As measured, In0.20Ga0.80N (alloy, P63mc) has a band gap of 2.4 eV (film, 298 K, n-type, corrected for Fermi energy using interpolated electron mass, resonant Raman scattering). According to HSEsol, Ga4InN5 (R-3m) (+1% biaxial strain in the (0001) plane) has a computed smallest direct gap of 2.017 eV. At the GW (G0W0 from PBE) level, monoclinic Al2GaN4Y (Pm) shows a computed smallest direct gap of 3.825 eV.